(001) face of silicon after addition of 1 arsenic, 1 phosphorus and 3 hydrogen atoms (structure no. 996019); r²SCAN; ΔE vs. initial structure -4.60 eV